Calculated properties

r2SCAN+rVV10 predicts that C18H20Cu2I2N2O4S2 (space group P-1) has a hole density-of-states effective mass of 8.4 m_0, a NV (300 K) of 6.1e+20 cm^-3 and an E(VB) − E(VB−1) of 0.09 eV.
r2SCAN+rVV10 gives ordered SnSe1.5S0.5 (space group Pmn2_1) a hole density-of-states effective mass of 1.9 m_0, a NV (300 K) of 6.3e+19 cm^-3 and an E(VB) − E(VB−1) of 0.02 eV.
r2SCAN+rVV10 predicts that Pd2SrF6 (space group C2/m) has a hole density-of-states effective mass of 21 m_0, a NV (300 K) of 2.4e+21 cm^-3 and an E(VB) − E(VB−1) of 0.00 eV.
r2SCAN+U+rVV10 gives AgMnBr5 (space group P1) a hole density-of-states effective mass of 6.3 m_0, a NV (300 K) of 4e+20 cm^-3 and an energy separation to the next valence band of the same spin of 0.01 eV.
r2SCAN+rVV10 predicts that PdSO3 (space group P21/m) has a hole density-of-states effective mass of 3.7 m_0, a NV (300 K) of 1.8e+20 cm^-3 and an E(VB) − E(VB−1) of 0.33 eV.
r2SCAN+rVV10 predicts that Hg5AgO6 (space group P-1) has a hole density-of-states effective mass of 7.0 m_0, a NV (300 K) of 4.7e+20 cm^-3 and an energy separation to the next valence band of the same spin of 0.30 eV.
r2SCAN+rVV10 predicts that Na2H2P2O6·6H2O (space group C2/c) has a hole density-of-states effective mass of 12 m_0, a NV (300 K) of 1.1e+21 cm^-3 and an E(VB) − E(VB−1) of 0.10 eV.
r2SCAN+rVV10 predicts that CrPSeS3 (space group C2/m) has a hole density-of-states effective mass of 6.1 m_0, a NV (300 K) of 3.8e+20 cm^-3 and an energy separation to the next valence band of the same spin of 0.00 eV.
r2SCAN+rVV10 predicts that PbSe3 (space group P2_1/m) has a hole density-of-states effective mass of 1.2 m_0, a NV (300 K) of 3.3e+19 cm^-3 and an E(VB) − E(VB−1) of 0.41 eV.
r2SCAN+rVV10 gives MoO3Cl (space group P1) a hole density-of-states effective mass of 3.5 m_0, a NV (300 K) of 1.7e+20 cm^-3 and an E(VB) − E(VB−1) of 0.29 eV.
r2SCAN+rVV10 gives GeI4O12 (space group P-1) a hole density-of-states effective mass of 2.1 m_0, a NV (300 K) of 7.6e+19 cm^-3 and an E(VB) − E(VB−1) of 0.33 eV.
r2SCAN+rVV10 predicts that LiHgI3 (space group Cmc21) has a hole density-of-states effective mass of 3.2 m_0, a NV (300 K) of 1.5e+20 cm^-3 and an E(VB) − E(VB−1) of 0.00 eV.